Calculated properties

Within DFT (r2SCAN), Ca₂Pd₅Zn₂Bi [#127] is found to have a mean Ca Bader volume of 13.3 Å3, a mean Pd Bader volume of 21.3 Å3, a mean Zn Bader volume of 13.2 Å3 and a mean Bi Bader volume of 24.8 Å3.
Within DFT (r2SCAN), LaMnGe2 [Cmcm] is found to have a mean La Bader volume of 22.9 Å3, a mean Mn Bader volume of 14.9 Å3 and a mean Ge Bader volume of 23.6 Å3.
Within r²SCAN+U, Ba3MgU2O9 [P-3m1] is found to have a mean Ba Bader volume of 23.5 Å3, a mean Mg Bader volume of 4.8 Å3, a mean U Bader volume of 14.7 Å3 and a mean O Bader volume of 14.5 Å3.
Sr5Al5Si [P-6m2] was studied in DFT (r2SCAN), where its mean Sr Bader volume equals 22.2 Å3, its mean Al Bader volume equals 28.2 Å3 and its mean Si Bader volume equals 55.3 Å3.
ordered Mg₇Sn₀.₅Si₀.₅ [#187] was studied in DFT (r2SCAN), where its mean Mg Bader volume equals 12.0 Å3, its mean Sn Bader volume equals 53.9 Å3 and its mean Si Bader volume equals 47.4 Å3.
Within r²SCAN+rVV10, MgSb₂Se₄ [#12] is found to have a mean Mg Bader volume of 6.1 Å3, a mean Sb Bader volume of 24.8 Å3 and a mean Se Bader volume of 34.9 Å3.
LiIn₅O₈ [#216] was studied in DFT (r2SCAN), where its mean Li Bader volume equals 3.5 Å3, its mean In Bader volume equals 12.4 Å3 and its mean O Bader volume equals 14.9 Å3.
Zr₄IrPd₃ [#6] was studied in DFT (r2SCAN), where its mean Zr Bader volume equals 14.3 Å3, its mean Ir Bader volume equals 25.8 Å3 and its mean Pd Bader volume equals 22.6 Å3.
PtInGe [#129] was studied in DFT (r2SCAN), where its mean Pt Bader volume equals 23.6 Å3, its mean In Bader volume equals 19.6 Å3 and its mean Ge Bader volume equals 16.6 Å3.
Within DFT (r2SCAN), SrNiPdIn5 [Imm2] is found to have a mean Sr Bader volume of 21.2 Å3, a mean Ni Bader volume of 18.1 Å3, a mean Pd Bader volume of 23.7 Å3 and a mean In Bader volume of 24.0 Å3.
Within DFT (r2SCAN), Sr₂Ag₃In₆ [#189] is found to have a mean Sr Bader volume of 21.3 Å3, a mean Ag Bader volume of 27.5 Å3 and a mean In Bader volume of 27.5 Å3.
Hf2Ir5Sn [Pbam] was studied in DFT (r2SCAN), where its mean Hf Bader volume equals 11.3 Å3, its mean Ir Bader volume equals 18.2 Å3 and its mean Sn Bader volume equals 14.9 Å3.